GGA-PBEsol gives La4AsSe3 (space group #166) (remark: doubtful: the k-mesh, or the interpolation on it, may be too coarse) a density of states within about 0.2 eV of the Fermi energy of 0.462 states/eV per atom. r²SCAN gives Hf2Zr4RuSn2 (space group Amm2) a mean atomic volume of 22 Å³/atom. rVV10 gives C3H9ClSn (space group P21/m) (at 4 GPa) a mean atomic volume of 9 Å³/atom. PBEsol+DMFT predicts that LiScPdGe (space group #215) has a largest long-lived d-shell local moment in the paramagnetic state of 0.000 μ_B, a largest instantaneous d-shell moment m_inst of 0.775 μ_B and a quasi-particle mass in units of the bare band mass of 1.003. HSE predicts that La3FeO6 (space group #36) has a calculated E_g of 4.3 eV. r²SCAN+rVV10 gives Al2In4SbPAs4 (space group Cm) a harmonic average of the effective mass of holes over crystal directions of 0.154 m₀. PBEsol+DMFT gives PtCo3Ni (space group #160) (-0.75% strain applied along the [010] axis) a largest long-lived d-shell local moment in the paramagnetic state of 1.021 μ_B, a largest instantaneous d-shell moment m_inst of 1.708 μ_B and a quasi-particle mass in units of the bare band mass of 2.463. SCAN predicts that Ge4Si3 (space group #160) (remark: doubtful: it includes the strain energy of another functional's geometry) has an enthalpy of formation of 0.0 eV/atom.